First-principles data

We ran DFT (r2SCAN) on Co<sub>4</sub>ZrSc<sub>3</sub> (space group No. 123) and found that its interband ε2 (3 eV) is 20 and its interband ε2 (5 eV) is 10.

We ran DFT (r2SCAN) on Ru<sub>4</sub>FeHf<sub>3</sub> (space group No. 123) and found that its colour CIELAB (L*) is 78, its colour CIELAB (a*) is 0.00, its colour CIELAB (b*) is 3 and its colour CIELAB (C*) is 3.

When RuYSb (space group No. 62) is calculated with DFT (r2SCAN), the electrons per atom (filled shells, Sb 5p) is 3.4 and the band centre from the Fermi level (filled shells, Sb 5p) is -3.85 eV.

We ran hybrid DFT (HSE06) on Ba<sub>2</sub>ZnP<sub>2</sub>O<sub>8</sub> (space group No. 12) and found that its calculated least direct gap is 5.70 eV and its calculated band gap with spin-orbit coupling is 5.43 eV.

We ran DFT (r2SCAN) on RuLuH<sub>4</sub> (space group No. 40) and found that its electrons per atom (filled shells, Lu 5d) is 2.0, its band centre from the Fermi level (filled shells, Lu 5d) is -4.98 eV, its electrons per atom (filled shells, Lu 4f) is 14, its band centre from the Fermi level (filled shells, Lu 4f) is -5.82 eV, its electrons per atom (filled shells, Ru 4d) is 7.5 and its band centre from the Fermi level (filled shells, Ru 4d) is -3.33 eV.

When Rb2Li4Gd4S9 (space group C2/m) is calculated with hybrid DFT (HSE06), the calculated least direct gap is 2.91 eV.

We ran DFT (r2SCAN) on AuPdGe<sub>2</sub> (space group No. 11) and found that its interband ε2 (3 eV) is 13 and its interband ε2 (5 eV) is 6.9.

We ran DFT (r2SCAN) on BaIr2Zn2B (space group P4/mmm) and found that its quadrupole coupling size (Zn) is 14.9 MHz, its highest NQR line (Zn) is 4.48 MHz, its field gradient Vzz (B) is 2.20 ×10²¹ V/m², its field gradient's asymmetry (B) is 0.00, its quadrupole coupling size (B) is 2.16 MHz and its highest NQR line (B) is 1.08 MHz.